Q: What does r2SCAN give for RuNiAl2 (Cmmm)?
A: The electron-phonon mass enhancement parameter λ is 0.100 and the mean free path le of conduction electrons at 300 K is 33.82 nm.

Task: estimate the r2SCAN result for NbVRe2 (Fm-3m, cubic) (remark: doubtful: two programs disagree under PBEsol).
Answer: electron-phonon mass enhancement parameter λ 0.186

Task: estimate the r2SCAN result for MoCu2 (Fd-3m) (on the lattice of MoNi2).
Answer: electron-phonon mass enhancement parameter λ 0.362 and mean free path le of conduction electrons at 300 K 4.716 nm

Q: What does r2SCAN give for MoNb2Al9 (Fmmm, orthorhombic)?
A: The electron-phonon mass enhancement parameter λ is 0.538 and the mean free path le of conduction electrons at 300 K is 4.115 nm.

Task: estimate the r2SCAN result for VRh2Pt (Ama2).
Answer: electron-phonon mass enhancement parameter λ 0.431 and mean free path le of conduction electrons at 300 K 4.745 nm

Task: estimate the PBEsol result for Ti5Al (Cmmm, orthorhombic) (remark: doubtful).
Answer: electron-phonon mass enhancement parameter λ 0.812 and mean free path le of conduction electrons at 300 K 1.435 nm

Task: estimate the r2SCAN result for TaNiSi (F-43m, cubic) (under 20 GPa) (remark: doubtful: two programs disagree under PBEsol).
Answer: electron-phonon mass enhancement parameter λ 1.637

Task: estimate the PBEsol result for In2NAs (P3m1, trigonal) (under biaxial strain of +1.5% in the (10-10) plane).
Answer: electron-phonon mass enhancement parameter λ 0.313 and mean free path le of conduction electrons at 300 K 9.128 nm

Task: estimate the r2SCAN result for HfNbMo2 (Pm, monoclinic) (lattice fixed to that of TiNbMo2).
Answer: electron-phonon mass enhancement parameter λ 0.638 and mean free path le of conduction electrons at 300 K 5.492 nm

Task: estimate the r2SCAN result for Mo3Al (Cmcm, orthorhombic).
Answer: electron-phonon mass enhancement parameter λ 0.681 and mean free path le of conduction electrons at 300 K 2.429 nm

Task: estimate the PBEsol result for BaSrTa2O6 (P4/mmm, tetragonal) (shear strain of +2.4% between the [001] and [110] directions).
Answer: electron-phonon mass enhancement parameter λ 0.232 and mean free path le of conduction electrons at 300 K 16.12 nm

Task: estimate the r2SCAN result for CaIrCu (Imma, orthorhombic).
Answer: electron-phonon mass enhancement parameter λ 0.816 and mean free path le of conduction electrons at 300 K 3.249 nm